{"compound": "ferroelectric orthorhombic HfO2", "system": "H interstitial neighboring a substitutional Mg impurity at the Hf site, charge 0, spin 1/2, about C1 symmetry, nucleus: O with 2 Hf at 2.00 to 2.09 Å and 1 Mg at 2.13 Å, 2.64 Å from the atom with the most spin", "method": "r2SCAN on HSE06 geometries", "remark": "this charge is never the stable one; the electron may be partly the host's own", "¹⁷O NQCC [MHz]": -0.90, "atomic spin population (Voronoi partitioning) [electrons]": 0.074}